formula	space group	system	method	remark	result
Cr2TaW (110)	Fm-3m	8.6 Å thick	rev-vdW-DF2	doubtful: it includes the strain energy of another functional's geometry	surface formation energy 3.33 J/m2
Fe3PdPt2	-	film, in (101) orientation,, ~10 Å thick ({301} of the parent tetragonal lattice)	GGA-PBEsol	-	density of states N(E) averaged over approximately EF ± 0.2 eV 0.847 states/eV per atom; DOS spin polarization near EF -58.44 %; largest local magnetic moment (spin contribution) 3.072 μB
TiMo7	P2/m	neutral Mo vacancy (site 1 of 4), 32-atom cell	r²SCAN	-	density of states N(E) averaged over approximately EF ± 0.4 eV 0.680 states/eV per atom
C2Ge2Sc3Zr	P3m1	-	r²SCAN+SOC	-	density of states N(E) averaged over approximately EF ± 0.4 eV 0.260 states/eV per atom